Simulation summary

Compound, Case, Functional, Remark, Bond length Si-C [Å], Bond length Si-Cl [Å], Bond length Si-O (to the surface) [Å], Height above the adsorbate-free surface's top heavy atom [Å]
α-cristobalite SiO2(101) with 4.9 single silanols per nm², "Si atom (in C3H7ClSi; bonded to C and Cl, and to O of the surface) of the adsorbed product of the step O-Si(nPr)Cl2* + H → O-Si(nPr)Cl* + HCl (earlier: Si(nPr)Cl3 binds at O-H and loses Cl as HCl), coverage 0.61 per nm²", r2SCAN+rVV10, the product may have lower forms, 1.87, 2.08, 1.64, 1.2